First-principles data

chalcopyrite magnesium germanium arsenide, biaxially strained by +2.4% in the (100) plane, cell otherwise fixed; HSE06 hybrid DFT; mean NN distance 2.516 angstrom; minimum first-shell coordination distance d_min of Mg 2.657 angstrom; longest Mg–neighbour distance in the first coordination sphere 2.662 angstrom
S₆Sn₂W (No. 12), +2% strain along [010], no Poisson relaxation; r²SCAN+rVV10; mean NN distance 2.472 angstrom; minimum first-shell coordination distance d_min of W 2.367 angstrom; longest W–neighbour distance in the first coordination sphere 2.477 angstrom